Computed values

Calculations on Ba2As [Pnma] with HSE06 hybrid DFT yield a density of states within about 0.4 eV of the Fermi energy of 0.571 states/eV per atom.
With LDA+U, we obtain for CmO2 [Fm-3m] (remark: doubtful) a density of states within about 0.4 eV of the Fermi energy of 0.562 states/eV per atom and a spin polarisation near the Fermi level of 99.85 %.
Calculations on neutral interstitial C (C_i) in Pd9Cr2Sb [P4/mmm] (supercell size: 24 atoms) with DFT (PBEsol) yield a density of states within about 0.4 eV of the Fermi energy of 0.792 states/eV per atom, a spin polarisation near the Fermi level of 53.33 %, a total magnetization of the cell of 13.38 μ_B and a highest spin moment of any atom of 3.179 μ_B.
Calculations on a Ni-for-Co substitution (NiCo) (11-fold site) in Co6MnP4 [P-6m2] (doped with 16.7% nickel) with r2SCAN meta-GGA yield a density of states within about 0.4 eV of the Fermi energy of 0.487 states/eV per atom, a spin polarisation near the Fermi level of -17.24 %, a total magnetization of the cell of 3.979 μ_B and a highest spin moment of any atom of 3.951 μ_B.
Calculations on a neutral Ru-on-Pt antisite defect (RuPt) (5-fold site) in Ga4Pt3RuY2 [P-4m2] (supercell size: 40 atoms) with HSE06 hybrid DFT yield a density of states within about 0.4 eV of the Fermi energy of 0.396 states/eV per atom.
Calculations on a neutral Rh vacancy in MgY2Rh [P4/mmm] (32-atom cell) with N12 yield a density of states within about 0.4 eV of the Fermi energy of 0.815 states/eV per atom.
Calculations on Cs2PbPdCl6 [Fm-3m] with HISS (remark: doubtful: the cells may be in different spin or electronic states, so their differences needn't come from the stated change) yield a density of states within about 0.4 eV of the Fermi energy of 0.330 states/eV per atom.
Calculations on Ti substituting for Ta (site 2 of 3) in Ta6NbN7 [Pm] (1 in 12) with r2SCAN+rVV10+SOC yield a density of states within about 0.4 eV of the Fermi energy of 0.249 states/eV per atom.
With r2SCAN+D3(BJ), we obtain for SnYSe2O [P4/nmm] a density of states within about 0.4 eV of the Fermi energy of 0.147 states/eV per atom.
With HSE06 hybrid DFT, we obtain for a neutral B vacancy (VB) (site 1 of 3) in Mo2WTi3B4 [Amm2] (supercell size: 30 atoms) a density of states within about 0.4 eV of the Fermi energy of 0.314 states/eV per atom.
Calculations on a Ru-for-Nb substitution (RuNb) in Nb4O5 [P4_2/nmc] (1 out of 16) with r2SCAN+SOC yield a density of states within about 0.4 eV of the Fermi energy of 0.252 states/eV per atom.
Calculations on Mn2VZrHf2Si4 [Cm] with WC yield a density of states within about 0.4 eV of the Fermi energy of 0.775 states/eV per atom.